DFT results

Calculations on AlB2-type tantalum diboride ((10$\bar{1}$0)-plane biaxial strain: +1.2%) with BEEF-vdW yield a density of states within about 0.2 eV of the Fermi level of 0.371 states/eV per atom, a mean Fermi velocity of 8.129 10⁵ m/s, an energy relative to the unstrained cell of 5.013 meV/atom and a mean in-plane stress, positive in tension of 7.397 GPa.

Calculations on Nb$_{5}$In$_{3}$ (Cmmm) with DFT-LDA yield a density of states within about 0.2 eV of the Fermi level of 0.657 states/eV per atom.

Calculations on Zr2AgIn (Pmm2) with r²SCAN yield a density of states within about 0.2 eV of the Fermi level of 0.738 states/eV per atom, a mean Fermi velocity of 3.061 10⁵ m/s, a Drude plasma energy (mean over directions) of 3.439 eV and a resistivity times mean free path, ρλ (mean over directions) of 16.37 10⁻¹⁶ Ω m².

With GGA-PBEsol, we obtain for TiTaNi$_{2}$Al$_{4}$ (Pmm2) a density of states within about 0.2 eV of the Fermi level of 0.717 states/eV per atom.